Calculated properties

When a Hf atom (bonded to 7 O at 2.04 to 2.43 Å; 2.5 Å from the defect's centre; 0.7 Å into the monoclinic HfO2 from the interface) at interstitial H (charge +1; 0.4 Å into the amorphous SiO2 from the interface) in a stack of monoclinic HfO2(001) film on an amorphous SiO2 substrate is calculated with r²SCAN ΔSCF on HSE06 geometries (remark: atoms' shifts narrowly missed their lab check; one small model of the interface; the frozen core made Hf's shifts 21% too large in test molecules), the Hf 4f core-level shift (CLS) referenced to the mean binding energy within the m-HfO2 in the absence of the defect is 0.85 eV.

We ran HSE06 ΔSCF on r²SCAN geometries on a Sc_{Hf} center in monoclinic HfO2 (charge -1, atom: Hf with 7 O at 2.02 to 2.27 Å, 3.3 Å from the defect) (remark: such values missed their lab check, which had only other elements; the frozen core may make Hf's shifts 10 to 20% too large) and found that its Hf 4f binding energy shift with respect to the pristine bulk is -0.29 eV.

We ran r²SCAN ΔSCF on HSE06 geometries on a Hf atom (bonded to 5 O at 2.02 to 2.34 Å and 1 Hf at 3.43 Å; 1.9 Å from the defect's centre; 2.2 Å into the amorphous HfO2 from the interface) at an O vacancy (charge 0; 3.1 Å into the amorphous HfO2 from the interface) in a stack of amorphous Al2O3 with an amorphous HfO2 overlayer (remark: atoms' shifts narrowly missed their lab check; one small model of the interface; the frozen core made Hf's shifts 21% too large in test molecules) and found that its Hf 4f CLS vs. the same atom with the defect absent is -0.02 eV.

When Si on Hf's site next to a vacancy of O in HfZrO4 (Pc) (polar orthorhombic phase, Hf and Zr in alternate (001) planes, charge -2, on the O site with 2 Hf at 2.04 to 2.13 Å and 1 Zr at 2.17 Å, atom: Hf with 6 O at 2.05 to 2.42 Å and 1 Si at 2.89 Å, 2.1 Å from the defect) is calculated with r²SCAN ΔSCF (remark: such values missed their lab check, which had only other elements; the frozen core may make Hf's shifts 10 to 20% too large), the Hf 4f binding energy shift with respect to the pristine bulk is -0.96 eV, the initial-state contribution to the Hf 4f core-level shift relative to the perfect crystal is -0.33 eV and the final-state term of the Hf 4f CLS (referenced to the defect-free bulk) is -0.63 eV.

When a Hf atom (bonded to 7 O at 2.08 to 2.83 Å; 2.3 Å from the defect's centre; 3.0 Å into the amorphous HfO2 from the electrode's outer plane) at an O vacancy (4.3 Å into the amorphous HfO2 from the electrode's outer plane) in a stack of amorphous HfO2 sandwiched between TiN(001) electrodes is calculated with LAK ΔSCF on r²SCAN geometries (remark: atoms' shifts narrowly missed their lab check; one small model of the interface; the stack has a lower, rebuilt form; without the defect, a final state screened by an electron from the metal, up to 1 eV under the poorly screened one; a final state screened by an electron from the metal, up to 1 eV under the poorly screened one; the frozen core made Hf's shifts 21% too large in test molecules), the Hf 4f CLS vs. the same atom with the defect absent is -0.25 eV.